Computed values

When hexagonal MoNiP (No. 189) is calculated with r²SCAN, the crystal density is 8.47 g/cc, the decomposition energy (negative if stable) is -46 meV atom⁻¹, the cohesion energy is 5.14 eV/atom and the density of states at the Fermi level is 0.79 per eV per atom. Experiment gives it a density of 8.26 g/cm³ (ordered Fe2P (C22) type, measured density).
We ran GGA-PBE on tetragonal B2H2O4Si (No. 122) and found that its crystal density is 0.75 g/cc, its decomposition energy (negative if stable) is 42 meV atom⁻¹ and its cohesion energy is 5.56 eV/atom.